mBJ predicts that KLiSe (P4/nmm) (-0.75% isotropic strain within the (110) plane) has a calculated energy gap of 4.56 eV.
PBE predicts that IrAgCu2 (P3m1) has a formation enthalpy of 0.17 eV atom⁻¹.